Calculated properties

tetragonal Al₅IrTi [P4/mmm], neutral Ti-on-Al antisite defect (11-fold site), 28-atom supercell
functional: TPSS
density of states within about 0.4 eV of the Fermi level: 0.457 states/eV per atom

monoclinic BaAs₂O₆ [C2/c], P-for-As substitution (6-fold site), 1 in every 8 substituted
functional: r2SCAN+D3(BJ)
substitution energy: -2.34 eV